Simulation summary

Crystal, System, Theory, Remark, Result
amorphous Ga2O3, "Ga atom (bonded to 4 O; to 5 O without the defect; 3.76 Å from the defect) at an O vacancy (charge +2; the missing O was bonded to 3 Ga; nearest metals Ga at 1.9 Å, Ga at 1.9 Å, Ga at 2.0 Å, Ga at 3.1 Å and Ga at 3.2 Å)", HSE06 on r2SCAN geometries, such values missed their lab check; a learned potential made the glass, ⁷¹Ga quadrupole coupling C_Q (eQV_zz/h) -19.0 MHz
amorphous In-Ga oxide (In:Ga = 1:5), "Ga atom (bonded to 4 O at 1.84 to 1.87 Å), defect-free, quenched sample 7", HSE06 on r2SCAN geometries, such values missed their lab check; a learned potential made the glass, ⁷¹Ga quadrupole coupling C_Q (eQV_zz/h) -11.3 MHz
a-GaZnO (Ga:Zn = 1:1), "Ga atom (neighbours O at 1.81, 1.87 and 1.87 Å; H at 1.59 Å; nearest metal Zn at 2.93 Å; 1.59 Å from the defect) at an O vacancy holding one H (charge -1; as H on metal; the missing O was bonded to 2 Ga and 1 Zn; nearest metals Ga at 1.8 Å, Ga at 1.8 Å, Zn at 2.4 Å, Zn at 3.0 Å and Zn at 3.3 Å)", HSE06 on r2SCAN geometries, such values missed their lab check; a learned potential made the glass; metals trap two of the electrons, ⁷¹Ga quadrupole coupling C_Q (eQV_zz/h) -16.6 MHz; electric-field-gradient (EFG) asymmetry η 0.36
amorphous Ga-Zn oxide (Ga:Zn = 5:1), "Ga atom (bonded to 5 O; 3.91 Å from the defect) at interstitial H (charge -1; as a hydroxyl; nearest metals Ga at 2.5 Å, Ga at 2.5 Å, Ga at 2.5 Å, Zn at 2.6 Å and Ga at 3.2 Å)", LAK on r2SCAN geometries, such values missed their lab check; a learned potential made the glass; metals trap two of the electrons, ⁷¹Ga quadrupole coupling C_Q (eQV_zz/h) -6.9 MHz
a-GaZnO (Ga:Zn = 2:1), "Ga atom (bonded to 4 O; 3.87 Å from the defect) at an O vacancy holding two H (charge +2; as one H on metal and a hydroxyl; the missing O was bonded to 2 Ga and 1 Zn; nearest metals Ga at 1.8 Å, Ga at 1.9 Å, Zn at 3.2 Å, Ga at 3.4 Å and Ga at 3.5 Å)", HSE06 on r2SCAN geometries, such values missed their lab check; a learned potential made the glass, ⁷¹Ga quadrupole coupling C_Q (eQV_zz/h) -22.7 MHz
a-InGaZnO (In:Ga:Zn = 1:4:1), "Ga atom (bonded to 4 O at 1.81 to 1.91 Å), no defects, quench #4", r²SCAN, such values missed their lab check; a learned potential made the glass, ⁷¹Ga quadrupole coupling C_Q (eQV_zz/h) -24.4 MHz; electric-field-gradient (EFG) asymmetry η 0.13